Calculated properties

tetragonal Y2FeNiC (space group P4/mmm, tetragonal) by r²SCAN -> volume-normalised absorption cross-section of a small spherical particle in water over 400–700 nm 18 μm²/μm³, volume-normalised absorption cross-section of a small spherical particle in water over 700–1350 nm 6.7 μm²/μm³
tetragonal SrPd2SnSi (space group P4/nmm, tetragonal) by r²SCAN -> volume-normalised absorption cross-section of a small spherical particle in water over 400–700 nm 35 μm²/μm³, volume-normalised absorption cross-section of a small spherical particle in water over 700–1350 nm 4.3 μm²/μm³
tetragonal Sr2TaPt7P3 (space group I-4m2, tetragonal) by r²SCAN -> volume-normalised absorption cross-section of a small spherical particle in water over 400–700 nm 14 μm²/μm³, volume-normalised absorption cross-section of a small spherical particle in water over 700–1350 nm 5.2 μm²/μm³
hexagonal CaCuP (space group P6_3/mmc, hexagonal) by r²SCAN -> volume-normalised absorption cross-section of a small spherical particle in water over 400–700 nm 8.8 μm²/μm³, volume-normalised absorption cross-section of a small spherical particle in water over 700–1350 nm 0.05 μm²/μm³
Chevrel phase TbMo6Se8 by r²SCAN -> volume-normalised absorption cross-section of a small spherical particle in water over 400–700 nm 6.9 μm²/μm³, volume-normalised absorption cross-section of a small spherical particle in water over 700–1350 nm 1.4 μm²/μm³
orthorhombic CaNi5Sb3 (space group Cmcm, orthorhombic) by r²SCAN -> volume-normalised absorption cross-section of a small spherical particle in water over 400–700 nm 25 μm²/μm³, volume-normalised absorption cross-section of a small spherical particle in water over 700–1350 nm 6.1 μm²/μm³
orthorhombic W2RhB2 (space group Immm, orthorhombic) by r²SCAN -> volume-normalised absorption cross-section of a small spherical particle in water over 400–700 nm 11 μm²/μm³, volume-normalised absorption cross-section of a small spherical particle in water over 700–1350 nm 3.8 μm²/μm³
NiS2 (space group P21/c) by r2SCAN+rVV10 -> volume-normalised absorption cross-section of a small spherical particle in water over 400–700 nm 11 μm²/μm³, volume-normalised absorption cross-section of a small spherical particle in water over 700–1350 nm 3.7 μm²/μm³
tetragonal LaTa2Ir2 (space group I4/mmm, tetragonal) by r²SCAN -> volume-normalised absorption cross-section of a small spherical particle in water over 400–700 nm 14 μm²/μm³, volume-normalised absorption cross-section of a small spherical particle in water over 700–1350 nm 6.3 μm²/μm³
monoclinic NbV3Ga2 (space group C2/m, monoclinic) by r²SCAN -> volume-normalised absorption cross-section of a small spherical particle in water over 400–700 nm 11 μm²/μm³, volume-normalised absorption cross-section of a small spherical particle in water over 700–1350 nm 4.1 μm²/μm³
tetragonal Hf4CO (space group I4_1md, tetragonal) by r²SCAN -> volume-normalised absorption cross-section of a small spherical particle in water over 400–700 nm 17 μm²/μm³, volume-normalised absorption cross-section of a small spherical particle in water over 700–1350 nm 7.1 μm²/μm³
orthorhombic Ta3Ru5 (space group Cmmm, orthorhombic) by r²SCAN -> volume-normalised absorption cross-section of a small spherical particle in water over 400–700 nm 6.9 μm²/μm³, volume-normalised absorption cross-section of a small spherical particle in water over 700–1350 nm 3.9 μm²/μm³
tetragonal Pt2NiAl (space group P4/mmm, tetragonal) by r²SCAN -> volume-normalised absorption cross-section of a small spherical particle in water over 400–700 nm 12 μm²/μm³, volume-normalised absorption cross-section of a small spherical particle in water over 700–1350 nm 3.3 μm²/μm³
Ni5RhZn4 (space group P4/mmm) by r²SCAN -> volume-normalised absorption cross-section of a small spherical particle in water over 400–700 nm 21 μm²/μm³, volume-normalised absorption cross-section of a small spherical particle in water over 700–1350 nm 4.2 μm²/μm³
monoclinic CuAg2Au8 (space group C2/m, monoclinic) by r²SCAN -> volume-normalised absorption cross-section of a small spherical particle in water over 400–700 nm 34 μm²/μm³, volume-normalised absorption cross-section of a small spherical particle in water over 700–1350 nm 0.91 μm²/μm³
Zr2NiPdAu2In2 (space group P-4m2) by r²SCAN -> volume-normalised absorption cross-section of a small spherical particle in water over 400–700 nm 14 μm²/μm³, volume-normalised absorption cross-section of a small spherical particle in water over 700–1350 nm 7.0 μm²/μm³
tetragonal CaCu4Ag8 (space group I4/mmm, tetragonal) by r²SCAN -> volume-normalised absorption cross-section of a small spherical particle in water over 400–700 nm 32 μm²/μm³, volume-normalised absorption cross-section of a small spherical particle in water over 700–1350 nm 1.7 μm²/μm³
orthorhombic Mo3NiB3 (space group Cmcm, orthorhombic) by r²SCAN -> volume-normalised absorption cross-section of a small spherical particle in water over 400–700 nm 12 μm²/μm³, volume-normalised absorption cross-section of a small spherical particle in water over 700–1350 nm 3.8 μm²/μm³
TaCoRhGa (space group F-43m) by r²SCAN -> volume-normalised absorption cross-section of a small spherical particle in water over 400–700 nm 6.8 μm²/μm³, volume-normalised absorption cross-section of a small spherical particle in water over 700–1350 nm 2.2 μm²/μm³
orthorhombic Pr2Zn3Ge6 (space group Cmcm, orthorhombic) by r²SCAN -> volume-normalised absorption cross-section of a small spherical particle in water over 400–700 nm 9.0 μm²/μm³, volume-normalised absorption cross-section of a small spherical particle in water over 700–1350 nm 3.5 μm²/μm³
CaPd2Al (space group R-3m) by r²SCAN -> volume-normalised absorption cross-section of a small spherical particle in water over 400–700 nm 31 μm²/μm³, volume-normalised absorption cross-section of a small spherical particle in water over 700–1350 nm 8.0 μm²/μm³
tetragonal Li2Mg3Pt2Ga (space group P-4m2, tetragonal) by r²SCAN -> volume-normalised absorption cross-section of a small spherical particle in water over 400–700 nm 39 μm²/μm³, volume-normalised absorption cross-section of a small spherical particle in water over 700–1350 nm 2.4 μm²/μm³
hexagonal TbAgPb (space group P6_3mc, hexagonal) by r²SCAN -> volume-normalised absorption cross-section of a small spherical particle in water over 400–700 nm 12 μm²/μm³, volume-normalised absorption cross-section of a small spherical particle in water over 700–1350 nm 2.8 μm²/μm³
monoclinic Pd8PTe2 (space group C2/m, monoclinic) by r²SCAN -> volume-normalised absorption cross-section of a small spherical particle in water over 400–700 nm 18 μm²/μm³, volume-normalised absorption cross-section of a small spherical particle in water over 700–1350 nm 6.4 μm²/μm³